Calculations on a free-standing (010) film of 2 cation layers cut from polar orthorhombic (Pca21) Hf0.5Zr0.5O2 (polar axis c, Hf and Zr in alternate planes, with 2 H2O taken up on each face per 27 Å² cell) with r2SCAN+rVV10 (remark: not checked against measurements; the bare film is only metastable; sensitive to the arrangement of H) yield a change in ionisation energy from the bare film (from the bulk band edge, mean of both faces) of -0.26 eV.
Calculations on a free-standing (010) film of 6 cation layers cut from polar orthorhombic (Pca21) ZrO2 (polar axis c, with 3 H2O taken up on each face per 27 Å² cell) with r2SCAN+rVV10 (remark: not checked against measurements; the bare film is only metastable; some molecules are loosely bound and turn easily; sensitive to the arrangement of H) yield a change in ionisation energy from the bare film (from the bulk band edge, mean of both faces) of -1.29 eV.